Computed values

When the reaction OH* → H* + O* on Ni/Si-terminated NiSi(111) is calculated with harmonic transition-state theory on RPBE//rev-vdW-DF2, the log₁₀ of the forward rate constant k_f (s⁻¹) at 200 °C is 1.8, the log₁₀ of the forward rate constant k_f (s⁻¹) at 300 °C is 3.6, the log₁₀ of the forward rate constant k_f (s⁻¹) at 400 °C is 4.9 and the log10 of the reverse rate constant in s⁻¹ at 300 °C, per site at unit coverages is 0.8.
When a W_{Hf} center in HfZrO4 (P2_1, #4) (ordered alloy) is calculated with r²SCAN, the QTAIM charge of the W atom with the defect in the +2 charge state is 3.15 e, the QTAIM charge of the W atom with the defect in the +1 charge state is 2.84 e, the QTAIM charge of the W atom with the defect in the 0 charge state is 2.47 e, the QTAIM charge of the W atom with the defect in the -1 charge state is 2.06 e, the QTAIM charge of the W atom with the defect in the -2 charge state is 1.72 e and the QTAIM charge of the W atom with the defect in the -3 charge state is 1.37 e.
When an In atom (in C4H10In; bonded to 2 C, and to 2 O of the surface) of reacted InEt3 (split into C4H10In (on O) and C2H5 (on In)) on bare amorphous InGaZnO4 (coverage 0.86 per nm²) is calculated with HSE06 ΔSCF on r2SCAN+rVV10 geometries (remark: its lab check passed, but had no case like this; one small patch, and a learned potential made the glass; its calibration, in a metal, may not carry over; other products may be lower), the BE(In 3d5/2) relative to E_vac of the surface prior to adsorption (single-line experimental calibration) is 450.24 eV.
We ran r2SCAN-D4//ωB97X-D3(BJ) on the gas-phase dissociation Co(CO)3(NO) → Co(CO)3 + NO (remark: not checked against measurements) and found that its BDE at 0 K is 2.62 eV.
We ran RPBE//rev-vdW-DF2 on the reaction CH3C(C)CHC(C)CH3* → CH3C(C)CH* + CH3CC* on Ru(0001) precovered with 9.8 O per nm² (1.02 nm² cell) (remark: not checked against measurements) and found that its reaction energy for separately adsorbed reactants and products is 1.47 eV.
We ran r2SCAN+rVV10 on rev-vdW-DF2 geometries on single Cr atom on free-standing monolayer 1H-TaS2 with a single Ta vacancy (remark: this method missed its lab check; noisy, as this method makes the sheet falsely magnetic) and found that its E_b at the lowest-energy site, relative to the free atom (positive = bound) is 8.38 eV and its energy change from an adatom on the pristine sheet to the most stable site is -5.31 eV.
We ran RPBE on interstitial F segregated to the (114)[1-10] STGB of C11b-structured MoSi2 (areal solute density 1/0.81 nm⁻²) (remark: not checked against measurements; the fracture surfaces are metastable) and found that its Δ(2γ_int) per solute atom in the Rice-Wang model, solute in the as-cleaved position (negative = embrittling) is -2.77 eV.
When a Co_{i} center in α-Ga2O3 (R-3c, #167) is calculated with r²SCAN, the QTAIM charge of the Co atom with the defect in the +4 charge state is 1.58 e, the QTAIM charge of the Co atom with the defect in the +3 charge state is 1.38 e and the QTAIM charge of the Co atom with the defect in the +1 charge state is 0.78 e.
We ran GGA-PBEsol on the band of the Al-O stretch of OH bonded to two Al (mixed with the bend of OH bonded to two Al; motion of the slab's own bonds; the higher in wavenumber of 2 such; one mode per cell) at the reacting site after the step O-H* + MoOCl4 → O-MoOCl3* + HCl on hydroxylated α-Al2O3(0001), with 15.3 bridging OH per nm² (1.4 nm² cell) (remark: not checked against measurements; the product may have lower forms; less sure, as it couples to atoms that were held; rough, from few k-points) and found that its per-cell infrared absorption intensity summed over x and y in the surface plane is 63 km/mol.
When fluorite-type NiSi2 is calculated with LAK (remark: not checked against measurements), the resistivity–mean free path product, constant-λ approximation is 14.3 ×10⁻¹⁶ Ω m².
We ran HSE06-D3(BJ)//r2SCAN+rVV10 with a CCSD(T) cluster correction on the etch step (*O)2SiF2 + COF2(g) → (*O)SiF3 + *OCOF (COF2 breaking the Si-O back bond; once the site has reacted with 1 HF) on amorphous SiO2 slab terminated with OH at an areal density of 4.1 nm⁻² (reacting Si: initial d(Si-F) = 1.57, 1.58 Å, d(Si-O) = 1.59, 1.61 Å, 1.61 Å bond broken, 1.45 nm² supercell) (remark: r2SCAN+rVV10 missed its lab check on barriers; one patch of a glass that a learned potential made; one site of one small amorphous model; the surface is metastable, as it has a lower form) and found that its E(TS) − E(adsorbed reactants) is 2.16 eV, its ΔE_TS vs. isolated reactants is 1.63 eV and its reverse activation energy is 2.19 eV.
We ran harmonic transition-state theory on optB88-vdW//rev-vdW-DF2 on the reaction cyclo[CCCCHCHCH]* → CCHCHCHCC* on Al-terminated Al3Ti(110) (remark: the same calculation in rev-vdW-DF2 missed its lab check on barriers; the saddle has no imaginary mode on a rigid slab) and found that its log₁₀ of the forward rate constant k_f (s⁻¹) at 200 °C is 1.9, its log₁₀ of the forward rate constant k_f (s⁻¹) at 300 °C is 3.8, its log₁₀ of the forward rate constant k_f (s⁻¹) at 400 °C is 5.2 and its log10 k_r (s⁻¹) for the reverse reaction at 300 °C is 8.0.
We ran optB88-vdW//r2SCAN+rVV10 on bis(ethylcyclopentadienyl)ruthenium adsorbed on a full inhibitor layer of acetylacetone (enol) (bound by Hacac → C5H7O2* + ½ H2; 3.3 per nm²) on clean molybdenum (110) surface (lateral cell area: 1.54 nm²) (remark: not checked against measurements) and found that its adsorption energy for molecular (undissociated) adsorption, negative if favorable is -0.81 eV.
When P21/c ZrO2 with 6.25% of the cations replaced by Sn (σ = 0, single SQS configuration, Zr30Sn2O64) is calculated with r2SCAN+rVV10 (remark: not checked against measurements), the ΔE relative to the polar Pca2_1 phase is -29.9 meV per formula unit.
When AuCu3-type LaTl3 (at the r2SCAN equilibrium geometry) is calculated with HSE06 + Boltzmann transport with a constant mean free path (remark: not checked against measurements), the transverse ordinary magnetoresistance Δρ/ρ_0 (three-axis mean, B × mean free path = 100 T·nm) is 3.8 %, the transverse ordinary magnetoresistance Δρ/ρ_0 (three-axis mean, B × mean free path = 1000 T·nm) is 60 %, the relative resistivity change from orbital motion in a longitudinal magnetic field, averaged over three axes at Bℓ = 100 T nm is 2.2 % and the relative resistivity change from orbital motion in a longitudinal magnetic field, averaged over three axes at Bℓ = 1000 T nm is 32 %.
When a single Ta atom adsorbed on Pt(111) is calculated with transition-state theory on PBEsol with r2SCAN+rVV10's prefactor (remark: the same calculation in r2SCAN+rVV10 missed its lab check on barriers), the single-path hopping rate in the most favorable direction at 25 °C is 1.4e+08 s⁻¹, the single-path hopping rate in the most favorable direction at 100 °C is 1.1e+09 s⁻¹, the single-path hopping rate in the most favorable direction at 250 °C is 1.1e+10 s⁻¹ and the single-path hopping rate in the most favorable direction at 400 °C is 3.9e+10 s⁻¹.
When a C atom (bonded to N and 2 C; C-N 1.34 Å, C-C 1.38 to 1.50 Å) of gaseous N,N'-dimethyl-2,4-pentanediimine (enamine) (Hnacnac) (isolated-molecule calculation) is calculated with PBEsol ΔSCF on r2SCAN+rVV10 geometries, the vacuum-referenced C 1s core-level binding energy calibrated against one experimental peak is 291.06 eV and the ΔE_B(C 1s) relative to C bound to 4 H in CH4(g) is 0.22 eV.
When the appearance of I⁺ from gaseous PbI4 under electron impact (co-products: PbI3 + 2 e⁻) is calculated with CCSD(T)//ωB97X-D3(BJ) (remark: not checked against measurements), the thermochemical threshold E_th(0 K) is 11.79 eV.
We ran r²SCAN on a Si dangling bond (backed by three Si, a model of the Pb1 centre) with added S near the interface of SiO2/Si(001) interface (z = 0.7 Å into Si, with z = 0 at interface 2) (remark: one site in one model; the site was built around H, so may be tight; a lower structure may be missing; not checked against measurements) and found that its energy released on binding a free S atom, with the defect in charge state -1 both before and after is 3.80 eV, its binding energy E_b with respect to a free S atom (E_F at Si mid-gap, E_b > 0 if bound) is 3.49 eV and its binding energy referenced to a single S atom in vacuum (n-type limit with E_F at the Si CBM, positive for exothermic binding) is 3.80 eV.
When a shorted capacitor of wurtzite Al0.67Sc0.33N (0001) between Pt(111) electrodes (8 cation planes thick, ordered alloy with zigzag chains of the rarer cation, fcc Pt strained to fit the film, abrupt single-domain model, with Si in place of all the outermost cations at its top interface, polarized away from the top interface) is calculated with LDA on r2SCAN+rVV10 geometries (remark: the same calculation in HSE06 missed its lab check), the electron barrier height for polarization directed away from the interface is 1.39 eV, the electron barrier Φ_e at the interface with positive bound polarization charge is 1.73 eV, the p-type Schottky barrier with polarisation pointing away from the interface is 1.26 eV and the hole barrier height for polarization directed toward the interface is 0.92 eV.
When one F atom replacing one O atom in amorphous In-Ga-Zn oxide (In:Ga:Zn atomic ratio 1:1:2) (mean over sites, E_F = E_c, versus ½F2 and ½O2) is calculated with HISS (remark: a learned potential made the glass; not checked against measurements; some of its traps are shallow in r2SCAN, and may ionise in a larger cell), the E_f (q = -1) is 0.37 eV.
When polar orthorhombic (Pca21) HfO2 with Al on 3.12% of the cation sites and F on 1.56% of the anion sites (σ = 0, single SQS configuration, Hf31AlO63F) is calculated with HSE (remark: not checked against measurements), the a-axis lattice constant is 5.253 Å, the b-axis length is 5.023 Å and the c is 5.059 Å.
We ran BEEF-vdW on rescaled rev-vdW-DF2 geometries on N in place of one Si atom 3.4 Å below the Si/Ti-terminated TiSi(210) surface (axes b < c < a, N relaxes off the site) (remark: the same calculation in rev-vdW-DF2 missed its lab check on pure metals) and found that its formation energy of substitutional N at the Si site relative to NH3(g) − 3/2 H2(g) and Si(s) is 1.24 eV and its energy of the impurity at this site relative to the same kind of site 5.0 Å deep (negative means more stable here) is -0.36 eV.
When the reaction In* + 3 F* + 2 pyridine(g) → In vacancy + InF3(py)2(g) (py = pyridine) at a top In atom (originally bonded to 6 F) on (01-12)-oriented InF3 surface (lateral cell area of 1.17 nm²) is calculated with r2SCAN+rVV10 (remark: not checked against measurements), the overall reaction energy, normalized per atom removed is 2.20 eV.
When Mo72N18O10 in the amorphous state (structure obtained by quenching the liquid) is calculated with GGA-PBEsol (remark: a learned potential made the glass), the typical nearest O–O distance is 2.65 Å, the typical separation between each O atom and its closest N atom is 2.76 Å, the typical separation between each O atom and its closest Mo atom is 2.03 Å, the typical nearest N–N distance is 3.03 Å, the typical separation between each N atom and its closest Mo atom is 2.03 Å and the typical nearest Mo–Mo distance is 2.58 Å.
We ran r2SCAN+rVV10 on rescaled rev-vdW-DF2 geometries on As substituting for one Ta atom at a depth of 4.0 Å in Al-terminated Al3Ta(110) (off-site relaxation of As) (remark: the same calculation in rev-vdW-DF2 missed its lab check on pure metals) and found that its formation energy of substitutional As at the Ta site relative to AsH3(g) − 3/2 H2(g) and Ta(s) is 2.00 eV.
We ran rev-vdW-DF2 on an ordered monolayer of the carboxylic acid C12H24O2 (R-COOH → RCOO* + ½ H2, R = undecyl) on bare Co(0001) substrate (4.76 × 10¹⁴ molecules/cm², 1 per cell) and found that its number of gauche defects in the tails is 0 per cell, its average number of bonds anchoring the adsorbate to the surface is 2 per molecule and its mean bond length between adsorbate O and surface Co is 1.98 Å.
When the SiH3CH + H channel of gas-phase CH2SiH3 dissociation (parent molecule: silylmethyl radical) is calculated with B2GP-PLYP-D3(BJ)//ωB97X-D3(BJ) (remark: not checked against measurements), the BDE at 0 K is 4.36 eV.
When the aqueous half-reaction [Cu(C5H5N)(H2O)4]²⁺ + e⁻ ⇌ [Cu(C5H5N)(H2O)2]⁺ + 2 H2O (ligand, in any protonation state: pyridine) is calculated with ωB97M-V/C-PCM//B3LYP-D4 with no outer waters and a literature proton hydration energy (remark: the same calculation in ωB97M-V/SMD missed its lab check), the standard reduction potential vs. SHE is 1.00 V.
When the gas-phase dissociation COBr2 → COBr + Br is calculated with ωB97M-V//ωB97X-D3(BJ) (remark: not checked against measurements), the BDE at 0 K is 2.28 eV.
We ran r2SCAN+rVV10 on the etch step (*GeH)(*Si)2SiH + HF(g) → (*GeH)(*Si)SiHF + *SiH (HF breaking the Si-Si back bond) on Si0.5Ge0.5(100)(2×1) with two H per dimer (one on each atom) (initial coordination shell of Si: H at 1.49 Å, two Si at 2.35 and 2.36 Å, Ge at 2.46 Å, rupture of the 2.36 Å bond, supercell area 1.22 nm²) (remark: one random arrangement of the alloy) and found that its change Δp in the outward component of the cell's electric dipole moment from the starting surface to the activated complex is -0.09 e Å, its Hirshfeld charge on the reacting F atom at the transition state is -0.20 e, its Hirshfeld charge on the reacting H atom at the transition state is 0.01 e and its outward supercell dipole with surface-bound products minus that of the starting surface is -0.11 e Å.
When Si_{C}-H_{i} in 4H-SiC (P6_3mc, #186) (4H polytype, charge 0, spin 1/2, on the hexagonal site of C, about Cs symmetry, nucleus: C with 4 Si at 1.87 to 1.90 Å, 4.78 Å from the atom with the most spin) is calculated with PBEsol on HSE06 geometries (remark: this charge is never the stable one), the carbon-13 contact hyperfine coupling is 16.4 MHz, the b(¹³C) (where A∥ = a + 2b) is 2.97 MHz and the Voronoi spin population of the atom is 0.033 electrons.